Calculated properties

compound, case, theory, remark, result
amorphous SiO2 with 4.1 OH/nm², "trimethylaluminium adsorbed on a full inhibitor layer of (dimethylamino)trimethylsilane (bound by SiMe3(NMe2) + H* → SiC3H9* + C2H7N; 2.8 per nm²), less one molecule per cell,, 1.45 nm² supercell, gas pressure 10 Pa", transition-state theory on ωB97M-V//r2SCAN+rVV10, not checked against measurements; one patch of a glass that a learned potential made; the slab has a lower form; with estimated vibrations, "log10(equilibrium coverage) of the molecularly adsorbed species at 250 °C, as a fraction of sites and with reactions neglected -5.9"
amorphous Ta2O5 with 4.7 OH/nm², "bis(ethylcyclopentadienyl)ruthenium adsorbed on a full inhibitor layer of bis(dimethylamino)dimethylsilane (bound by SiMe2(NMe2)2 + H* → SiC4H12N* + C2H7N; 3.1 per nm²), 1.27 nm² supercell, gas pressure 10 Pa", transition-state theory on r2SCAN+rVV10, not checked against measurements; one patch of a glass that a learned potential made; the slab has a lower form; with estimated vibrations, "log10(equilibrium coverage) of the molecularly adsorbed species at 250 °C, as a fraction of sites and with reactions neglected -9.1"
TiN(111) with θ(O) = 1 at the next N sites and θ(H) = 1/3 on top of the O, "TiCl4 adsorbed, 0.93 nm² supercell, gas pressure 10 Pa", transition-state theory on r2SCAN+rVV10, not checked against measurements, "log10(equilibrium coverage) of the molecularly adsorbed species at 250 °C, as a fraction of sites and with reactions neglected -5.1"
bare (111) face of copper, "HfCl4 adsorbed on a full inhibitor layer of acetylacetone (enol) (bound by Hacac → C5H7O2* + ½ H2; 2.7 per nm²), 1.48 nm² supercell, gas pressure 10 Pa", transition-state theory on optB88-vdW//r2SCAN+rVV10, "not checked against measurements; the inhibitors move aside, over an unknown barrier; with estimated vibrations", "log10(equilibrium coverage) of the molecularly adsorbed species at 250 °C, as a fraction of sites and with reactions neglected 0.0"
amorphous Si3N4 surface with 4.3 NH2 nm⁻² and 4.3 NH nm⁻², "tetraisopropoxohafnium adsorbed, 2.33 nm² supercell, gas pressure 10 Pa", transition-state theory on optB88-vdW//r2SCAN+rVV10, not checked against measurements; one patch of a glass that a learned potential made; the slab has a lower form, "log10(equilibrium coverage) of the molecularly adsorbed species at 250 °C, as a fraction of sites and with reactions neglected -0.1"
hydroxylated monoclinic ZrO2(-111) with 4.5 bridging OH nm⁻², "(cyclopentadienyl)trimethoxohafnium adsorbed, 1.33 nm² supercell, gas pressure 10 Pa", transition-state theory on r2SCAN+rVV10, not checked against measurements; includes a rearrangement of the surface, "log10(equilibrium coverage) of the molecularly adsorbed species at 250 °C, as a fraction of sites and with reactions neglected 0.0"
bare (110) face of tungsten, "(cyclopentadienyl)tris(dimethylamido)hafnium adsorbed on a full inhibitor layer of benzenethiol (bound by PhSH → C6H5* + S* + ½ H2; 2.0 per nm²), 1.48 nm² supercell, gas pressure 10 Pa", transition-state theory on rev-vdW-DF2//r2SCAN+rVV10, not checked against measurements; with estimated vibrations, "log10(equilibrium coverage) of the molecularly adsorbed species at 250 °C, as a fraction of sites and with reactions neglected -7.5"
bare (0001) face of ruthenium, "diethyl sulfide adsorbed, 1.01 nm² supercell, gas pressure 10 Pa", transition-state theory on r2SCAN+rVV10, -, "log10(equilibrium coverage) of the molecularly adsorbed species at 250 °C, as a fraction of sites and with reactions neglected 0.0"
amorphous Al2O3 with 7.2 OH/nm², "MoCl5 adsorbed on a full inhibitor layer of 1-octanethiol (bound by OctSH + OH* → C8H17S* + H2O; 4.5 per nm²), less one molecule per cell,, 1.11 nm² supercell, gas pressure 10 Pa", transition-state theory on r2SCAN+rVV10, not checked against measurements; one patch of a glass that a learned potential made; the slab has a lower form; with estimated vibrations, "log10(equilibrium coverage) of the molecularly adsorbed species at 400 °C, as a fraction of sites and with reactions neglected -5.7"
bare (110) face of molybdenum, "MoCl5 adsorbed on a full inhibitor layer of 3-hexyne (bound by hexyne → C6H9* + ½ H2; 3.3 per nm²), 1.54 nm² supercell, gas pressure 10 Pa", transition-state theory on optB88-vdW//r2SCAN+rVV10, "not checked against measurements; each molecule is taken to wait as the bound ion; the adsorbed precursor is ionized, so this holds only at about one per cell; with estimated vibrations", "log10(equilibrium coverage) of the molecularly adsorbed species at 400 °C, as a fraction of sites and with reactions neglected -2.4"
"Cu2O(100) with a bridging OH density of 5.6 nm⁻², as a model of the native oxide on Cu", "tricarbonyl(trimethylenemethane)ruthenium adsorbed on a full inhibitor layer of ethanol (bound by EtOH + OH* → C2H5O* + H2O; 5.6 per nm²), less one molecule per cell,, 1.43 nm² supercell, gas pressure 10 Pa", transition-state theory on optB88-vdW//r2SCAN+rVV10, not checked against measurements; with estimated vibrations, "log10(equilibrium coverage) of the molecularly adsorbed species at 250 °C, as a fraction of sites and with reactions neglected -6.9"
amorphous HfO2 with 6.7 OH/nm², "(cyclopentadienyl)tris(dimethylamido)hafnium adsorbed on a full inhibitor layer of ethanol (bound by EtOH + OH* → C2H5O* + H2O; 5.9 per nm²), less one molecule per cell,, 1.19 nm² supercell, gas pressure 10 Pa", transition-state theory on HSE06-D3(BJ)//r2SCAN+rVV10, not checked against measurements; one patch of a glass that a learned potential made; with estimated vibrations, "log10(equilibrium coverage) of the molecularly adsorbed species at 250 °C, as a fraction of sites and with reactions neglected -6.4"